DFT results

Task: estimate the r²SCAN result for BaCuAs in #194.
Answer: magnetic moment 0.00 μB/atom